DFT results

PET-OMat-S (machine-learned potential) run on trigonal Ca1 Mg8 Y3 (P3m1), Va_{Y}× (next to 12 Mg and 4 Y), 36-atom supercell, elemental reference states finished: formation energy E_f = 1.65 eV
PET-OMat-S (machine-learned potential) run on Pt4Ni3 (R3), neutral Ni vacancy, 28-atom cell, Pt-rich finished: formation energy E_f = 0.96 eV
r2SCAN run on monoclinic Al1 Ba2 Te4 (P21/m), Va_{Al}×, 28-atom supercell, elemental reference states (remark: doubtful) finished: formation energy E_f = 3.78 eV
rev-vdW-DF2 run on Li2AgInCl6 (R3), neutral In interstitial, 30-atom cell, from the pure elements (remark: doubtful: it includes the strain energy of another functional's geometry) finished: formation energy E_f = 1.19 eV
PBEsol run on tetragonal Ge6 Ir4 Y1 (I-42m), Va_{Ge}× (site 1 of 2), 33-atom supercell, elemental reference states (remark: doubtful) finished: formation energy E_f = 0.91 eV
r2SCAN+D3(BJ) run on monoclinic S7 Se1 V2 W2 (Cm), Va_{V}× (site 1 of 2), 24-atom supercell, elemental reference states (remark: doubtful: the cell, or its vacuum, may be too small for this result) finished: formation energy E_f = 5.28 eV
HSE06 run on monoclinic Ga1 In3 N4 (Cm), Ga_{i}×, 32-atom supercell, elemental reference states (remark: doubtful: it includes the strain energy of another functional's geometry) finished: formation energy E_f = 4.86 eV
r2SCAN run on rhombohedral Ag1 Cl6 Li1 Pb2 (R3), Va_{Cl}× (site 1 of 2), 40-atom supercell, elemental reference states finished: formation energy E_f = 3.31 eV
PBEsol run on tetragonal Ag2 Au1 (I4/mmm), Va_{Ag}×, supercell size: 27 atoms, chemical potential limit: Au-rich finished: formation energy E_f = 0.76 eV
AM05 run on tetragonal Ba1 Fe2 O6 Sr1 (P4/mmm), Va_{Sr}×, 40-atom supercell, elemental reference states (remark: doubtful: it includes the strain energy of another functional's geometry) finished: formation energy E_f = 8.92 eV
r2SCAN+rVV10 run on monoclinic Cd1 Pb1 S4 Sn2 (Pm), Va_{S}× (next to 4 Pb and 2 Sn), 32-atom supercell, elemental reference states finished: formation energy E_f = 2.38 eV
optB88-vdW run on monoclinic Ge4 Si1 (C2/m), Va_{Ge}× (site 4 of 4), supercell size: 30 atoms, chemical potential limit: Si-rich finished: formation energy E_f = 2.25 eV
r2SCAN+D3(BJ) run on rhombohedral Cl6 K2 Na1 Sb1 (R3), Va_{K}× (site 1 of 2), 30-atom supercell, elemental reference states finished: formation energy E_f = 4.54 eV
LDA run on rhombohedral Cd2 S6 Se1 Zn5 (R3m), Va_{S}× (site 5 of 6), 42-atom supercell, elemental reference states (remark: doubtful: it includes the strain energy of another functional's geometry) finished: formation energy E_f = 3.84 eV
r2SCAN run on tetragonal In5 Ti1 Zr4 (P4/mmm), In_{Ti}×, 40-atom supercell, elemental reference states finished: formation energy E_f = 0.77 eV
r2SCAN-L run on monoclinic Mo7 Pt3 W2 (Pm), Pt_{W}×, 24-atom supercell, elemental reference states (remark: doubtful: it includes the strain energy of another functional's geometry) finished: formation energy E_f = -0.88 eV